Simulation summary

Within LDA, Ga4As3Bi (P-43m) (+3% shear strain between [001] and [110]) (remark: doubtful: the k-mesh, or the interpolation on it, may be too coarse) is found to have an E_strained − E_unstrained of 2.781 meV/atom and a shear stress σ_s of 1.290 GPa.

tetragonal Mn8Ge (I4/mmm) (-0.8% equibiaxial strain in (001)) was studied in PET-OMat-S (machine-learned potential), where its E_strained − E_unstrained equals 0.798 meV/atom and its average in-plane stress (σ_xx + σ_yy)/2 (tensile > 0) equals -1.521 GPa.

monoclinic AuPTe (Cm) (uniaxial [010] strain of +2.4%, laterally clamped) was studied in PBEsol, where its E_strained − E_unstrained equals 6.071 meV/atom and its σ_uniaxial (tensile > 0) equals 3.593 GPa.

Within MACE-MPA-0 (machine-learned potential), Co6Sn5Al (Cmmm) (+2.4% biaxial strain in the (010) plane) is found to have an E_strained − E_unstrained of 6.155 meV/atom and an average in-plane stress (σ_xx + σ_yy)/2 (tensile > 0) of 2.323 GPa.